DFT results

- Nb1 Ta1 W2 in P2/m, monoclinic, under uniaxial strain of -3% in the [100] direction: GGA-PBEsol cell length a 2.696 angstrom, lattice parameter b 4.581 angstrom, unit-cell edge length c 5.357 angstrom, ρ 16.33 g/cm3, average nearest-neighbor distance 2.696 angstrom, shortest center-to-vertex distance in the Ta coordination polyhedron 2.696 angstrom
- C8 Mo3 Si5 in P3m1, trigonal, (0001) biaxial strain, ε<sub>∥</sub> = +1.5%, ε<sub>⊥</sub> = 0: GGA-PBEsol DOS near E<sub>F</sub> (about ±0.4 eV) 0.423 states/eV per atom
- Mo2 S1 Se3 in P3m1, trigonal, ε<sub>biax</sub> = +0.75% in the (0001) plane: GW (G0W0 from PBE) calculated E<sub>g</sub> 0.96 eV
- Cu1 O2 Zn1 in P4mm, tetragonal: r²SCAN calculated E<sub>g</sub> 0.00 eV
- Si2CO6 in C2, -1.5% biaxial strain in the (001) plane: DFT-LDA cell length a 7.360 angstrom, lattice parameter b 4.730 angstrom, unit-cell edge length c 5.088 angstrom, ρ 3.079 g/cm3, average nearest-neighbor distance 1.477 angstrom, shortest center-to-vertex distance in the O coordination polyhedron 1.374 angstrom
- HfNiGe in F-43m, +2% biaxial strain in the (001) plane, other dimensions held: GGA-PBEsol lowest optical-branch frequency at the BZ center (negative for an imaginary mode) 181.0 1/cm
- Al1 Ga1 P2 in Ima2, orthorhombic: GFN1-xTB (tight binding) V/N 21.9 Å3/atom
- MoSeTe in R3m: PBE0@PBE calculated E<sub>g</sub> (direct) 2.638 eV